Computed values

Q: What does PET-MAD-S 1.6 (machine-learned potential) give for Pb2Sn4MgCdTe8 [Fmmm]?
A: The ΔEf is -0.44 eV per atom.

Task: estimate the DFT-r2SCAN result for BiNbO4 [P2/c].
Answer: Hill shear modulus 56.01 GPa, Young's modulus (Voigt–Reuss–Hill average) 147.3 GPa, VRH Poisson's ratio 0.315, polycrystalline longitudinal sound velocity 5.202 km s⁻¹ and polycrystalline shear wave velocity 2.705 km s⁻¹